DFT results

When a sheet of NbW2MoS8 (space group Pm) (1 layer) is calculated with HLE17, the density of states within about 0.2 eV of the Fermi level is 0.325 states/eV per atom.
We ran PBEsol+DMFT on RbCo$_{2}$Se$_{2}$ (space group I4/mmm) and found that its largest lasting moment of a d shell in the paramagnet is 0.654 μB and its largest instantaneous moment of a d shell is 1.582 μB.
We ran HSE06 on Ti11PbAl4O2 (space group Pm) (far pair) (remark: doubtful: it includes the strain energy of another functional's geometry) and found that its interaction energy of the pair (negative for attraction) is -0.559 eV.
When a (001)-oriented surface of CsAuTe (space group Pmma) (14.5 Å thin film) is calculated with HSE03+SOC, the electron affinity is 2.04 eV.
When $\mathrm{Mn_{Ir}}$ in La$_{2}$IrGe$_{3}$ (space group Fmmm) (1 out of 4) is calculated with r2SCAN, the substitution energy is 1.35 eV.
We ran HSE06 on neutral $\mathrm{Vac_{Se}}$ (site 2 of 4) in MgZn$_{7}$S$_{4}$Se$_{4}$ (space group P1) (32-atom host supercell) and found that its theoretical widest gap near the Fermi level is 2.808 eV and its theoretical gap between filled and empty levels is 2.808 eV.
When a (100) film of Fe4Ni5 (about 11 Å thick ({110} on the underlying cubic axes), with Mn for the outermost Fe) is calculated with PBEsol, the theoretical band gap is 0.00 eV.
When Te substituting for B in YB6 (space group Pm-3m) (1 in 24) is calculated with HSE06, the substitution energy is 6.91 eV.
When $\mathrm{Rh_{Pt}}$ in Pt$_{2}$Sn$_{3}$ (space group P6$_{3}$/mmc) (8.33% Rh-doped) is calculated with r2SCAN, the lattice constant a is 4.355 Å, the lattice constant c is 13.07 Å, the mean distance from the doped site to its 8 nearest neighbours is 2.747 Å and the change in volume per atom is -0.641 %.
When $\mathrm{Bi_{Se}}$ in CuAlSeTe (space group I2$_{1}$2$_{1}$2$_{1}$) (1 out of 8) is calculated with PBEsol, the substitution energy is 2.21 eV.
When TiTaWAl (space group F-43m) is calculated with PET-OMat-S (machine-learned potential), the longitudinal speed of sound in a polycrystal is 4.716 km/s, the transverse speed of sound in a polycrystal is 2.167 km/s and the elastic Debye temperature is 285.1 K.
When $\mathrm{Te_{I}}$ in Bi$_{2}$Se$_{2}$ClI (space group P3m1) (1 out of 4) is calculated with rVV10 (remark: doubtful: the moment doesn't fit the electron count, so bands are partly filled on this k-mesh), the net spin moment of the cell is 0.794 μB and the largest spin moment on one atom is 0.225 μB.